Simulation summary

Experimentally, GeSe (orthorhombic distorted rocksalt, Pnma) has a band gap of 1.1 eV. We ran DFT-HSE06 on rhombohedral GeSe [R3m, No. 160] and found that its calculated energy band gap is 0.62 eV.